| Crystal | Symmetry | Case | Theory | Remark | Result |
|---|---|---|---|---|---|
| Ba2AgGa4Ge3 | P-4m2 | neutral Ga on the Ge site (5-fold site), relative to the pure elements, supercell of 30 atoms | optB88-vdW | doubtful: it includes the strain energy of another functional's geometry | E_f -0.2 eV |
| HfTa3Mn8 | P3m1 | Co atom occupying a Mn lattice site (site 4 of 4), 12.5% Co doping | r2SCAN+rVV10 | - | largest local magnetic moment (spin contribution) 2.625 μB |
| ordered GaP0.5Sb0.5 | P1 | neutral interstitial H atom, relative to the pure elements, supercell of 32 atoms | HSE | doubtful: it includes the strain energy of another functional's geometry | E_f 2.0 eV |
| TiBr2 | C2/m | sheet, 2 layers | LDA | - | electron affinity (EA) 4.3 eV |
| Y5PtSe4 | I4/mmm | (100) slab, thickness t = 8.0 Å | SOGGA | - | electron work function 3.2 eV |
| HfMnIr2 | Fm-3m | - | r²SCAN | - | electron spin polarization in an energy window around EF 44.69 %; largest local magnetic moment (spin contribution) 4.156 μB |
| Ba2RhNi | R3m | (11-20) surface, 8.5 Å film | HSE | - | magnetization M 0.3 μ_B/atom |
| Ti2Ta2Nb2C3 | C2/m | - | GGA-PBEsol | - | electronic DOS in a window of about ±0.2 eV centered on the Fermi energy 0.466 states/eV per atom |
| LaIr4Se8 | R-3m | Cl atom occupying a Se lattice site (site 1 of 2), 1 of 16 replaced | TPSS | - | electronic DOS in a window of about ±0.4 eV centered on the Fermi energy 0.288 states/eV per atom |
| V2MoMn | Fm-3m | Ti atom occupying a vanadium lattice site, 25% Ti doping | r2SCAN-L | - | electronic DOS in a window of about ±0.4 eV centered on the Fermi energy 0.860 states/eV per atom |
| ordered InP0.75Sb0.25 | Pmm2 | neutral Sb-site vacancy, relative to the pure elements, supercell of 32 atoms | r2SCAN+D3(BJ)-ATM | - | E_f 2.1 eV |
| brownmillerite Ca2Al2O5 | - | As atom occupying an O lattice site (site 1 of 3), 5% As doping | HSE | - | calculated largest Eg near the Fermi energy 2.499 eV; calculated energy gap between occupied and unoccupied states 1.567 eV; total spin magnetic moment of the cell 1 μB; largest local magnetic moment (spin contribution) 0.414 μB |